Crystal & Space group & System & Functional & Magnetic-ion character at the poorer band edge in DMFT, set to 0 if gapless or if a wide band determines the gap [%] \\
\hline
NiPd6Ga2 & Fmmm & double counting: fixed, kelvin: 600 & r2SCAN+DMFT at 600 K with a fixed double counting & 0.00 \\